Simulation summary

With vdW-DF2, we obtain for Ge substituting for Al in HfPdAgAl [F-43m] (1 in 8) a density of states N(E) averaged over approximately E_F ± 0.4 eV of 0.379 states/eV per atom.

Calculations on trigonal MgYAl [P31m] with r2SCAN meta-GGA yield a density of states N(E) averaged over approximately E_F ± 0.4 eV of 0.327 states/eV per atom.

With PBEsol+D3(BJ), we obtain for a neutral vacancy on the Ga sublattice (next to 4 P) in monoclinic In4Ga2P5As [Pm] (periodic cell with 24 atoms) (remark: doubtful: the moment doesn't fit the electron count, so bands are partly filled on this k-mesh) a calculated maximum gap around the Fermi energy of 0.335 eV and a calculated energy gap between occupied and unoccupied states of 0.000 eV.

With rev-vdW-DF2, we obtain for hexagonal WN2 (tungsten dinitride) [P6_422] a calculated min. direct gap of 1.110 eV.